First-principles data

LaRh₂Zn₅ (010) (space group Immm, #71), t_film = 11.2 Å; r²SCAN (remark: doubtful); electronic density of states near the Fermi level (within about 0.2 eV): 0.420 states/eV per atom
TaMoS2Se2 (space group P2/m), sheet, 2 layers; r2SCAN+SOC; electronic density of states near the Fermi level (within about 0.2 eV): 0.470 states/eV per atom
AuCa₂Pt (010) (space group Amm2, #38), t_film = 3.9 Å; r2SCAN+D3(BJ)-ATM (remark: doubtful); electronic density of states near the Fermi level (within about 0.2 eV): 0.568 states/eV per atom
Mn (space group P63/mmc), (0001) surface, 9.9 Å film; PBEsol; electronic density of states near the Fermi level (within about 0.2 eV): 1.133 states/eV per atom
PdV (110) (space group Pnma, #62), t_film = 3.9 Å; PBEsol; electronic density of states near the Fermi level (within about 0.2 eV): 1.247 states/eV per atom
AuBi (space group Fddd, #70); HSE06 (remark: doubtful); electronic density of states near the Fermi level (within about 0.2 eV): 0.374 states/eV per atom
TiNb (space group Pm-3m); PBEsol; electronic density of states near the Fermi level (within about 0.2 eV): 1.917 states/eV per atom; avg. Fermi velocity v_F: 3.941 10⁵ m/s
Al₄NbNi₂Ta (010) (space group Cm, #8), t_film = 3.8 Å; BEEF-vdW; electronic density of states near the Fermi level (within about 0.2 eV): 0.802 states/eV per atom
NiSi2 (space group Fm-3m), (311) surface, 14.6 Å film; HSE06; electronic density of states near the Fermi level (within about 0.2 eV): 0.154 states/eV per atom
TeY₅ (110) (space group P4/mmm, #123), t_film = 13.4 Å; N12; electronic density of states near the Fermi level (within about 0.2 eV): 1.544 states/eV per atom
BaPt2Zn2 (space group I4/mmm); PBEsol; electronic density of states near the Fermi level (within about 0.2 eV): 0.389 states/eV per atom; isotropic shear modulus μ (Hill approximation): 26.20 GPa; polycrystalline Young's modulus (Hill): 71.92 GPa; C11: 123.2 GPa; C12: 62.61 GPa; C13: 88.85 GPa
Al₂C₂Ti₃W (112̄0) (space group P3m1, #156), t_film = 7.5 Å; PBEsol; electronic density of states near the Fermi level (within about 0.2 eV): 0.600 states/eV per atom
SnAs, (10-10) film, about 10 Å thick, with P for the outermost As; PBEsol; electronic density of states near the Fermi level (within about 0.2 eV): 0.451 states/eV per atom
Ag₃Al₂Ga (010) (space group Pmmn, #59), t_film = 17.5 Å; PBEsol (remark: doubtful); electronic density of states near the Fermi level (within about 0.2 eV): 0.245 states/eV per atom
Ir2Rh (space group P4/mmm), (110) surface, 7.6 Å film; PBEsol; electronic density of states near the Fermi level (within about 0.2 eV): 1.530 states/eV per atom
B₃Os₂ (space group P6₃/mmc, #194); HSE06; electronic density of states near the Fermi level (within about 0.2 eV): 0.121 states/eV per atom
FeSc₄Te (010) (space group C2/c, #15), t_film = 12.1 Å; HISS; electronic density of states near the Fermi level (within about 0.2 eV): 0.737 states/eV per atom
Ni5Si (space group P-62m); HSE06; electronic density of states near the Fermi level (within about 0.2 eV): 0.578 states/eV per atom
NbTa₄Ti₂ (space group P1̄, #2); PBEsol; electronic density of states near the Fermi level (within about 0.2 eV): 1.492 states/eV per atom; isotropic shear modulus μ (Hill approximation): 47.24 GPa; polycrystalline Young's modulus (Hill): 129.9 GPa; VRH Poisson's ratio: 0.374; longitudinal wave velocity of the polycrystalline aggregate: 4.339 km/s; shear sound speed (polycrystalline): 1.944 km/s
MgTi (space group P4/nmm), (101) surface, 16.4 Å film; PBEsol; electronic density of states near the Fermi level (within about 0.2 eV): 0.785 states/eV per atom
CoCu5Sn6 (space group R-3), (11-20) surface, 3.5 Å film; HSE06 (remark: doubtful); electronic density of states near the Fermi level (within about 0.2 eV): 0.373 states/eV per atom
Ti4MoIr3 (space group I4/mmm), (100) surface, 8.8 Å film; HSE06; electronic density of states near the Fermi level (within about 0.2 eV): 0.442 states/eV per atom
Sc₄Y (110) (space group I4/m, #87), t_film = 20.7 Å; WC; electronic density of states near the Fermi level (within about 0.2 eV): 1.992 states/eV per atom
NiSe (101) (space group P4₂/mnm, #136), t_film = 9.3 Å; PBEsol; electronic density of states near the Fermi level (within about 0.2 eV): 0.853 states/eV per atom
Sr3Al2Ge2 (space group Immm), (010) surface, 9.6 Å film; HSE06; electronic density of states near the Fermi level (within about 0.2 eV): 0.389 states/eV per atom
Bi₂LaSb₂ (100) (space group Cmcm, #63), t_film = 9.0 Å; PBEsol; electronic density of states near the Fermi level (within about 0.2 eV): 0.609 states/eV per atom
Mo₂O₆W (100) (space group P4₂/mnm, #136), t_film = 7.4 Å; HSE06; electronic density of states near the Fermi level (within about 0.2 eV): 0.250 states/eV per atom
Al₅Si (101̄0) (space group P6̄2m, #189), t_film = 4.2 Å; r²SCAN (remark: doubtful); electronic density of states near the Fermi level (within about 0.2 eV): 0.471 states/eV per atom
PtRh₂Ru (110) (space group P4mm, #99), t_film = 5.7 Å; PBEsol; electronic density of states near the Fermi level (within about 0.2 eV): 1.385 states/eV per atom
AlB₂ (112̄0) (space group P6/mmm, #191), t_film = 7.5 Å; r2SCAN+D3(BJ); electronic density of states near the Fermi level (within about 0.2 eV): 0.177 states/eV per atom
C₄OTi₅ (001) (space group Immm, #71), t_film = 15.2 Å; PBEsol; electronic density of states near the Fermi level (within about 0.2 eV): 0.274 states/eV per atom
Al₂RhRu (110) (space group Fm3̄m, #225), t_film = 6.3 Å; MVS (remark: doubtful); electronic density of states near the Fermi level (within about 0.2 eV): 0.585 states/eV per atom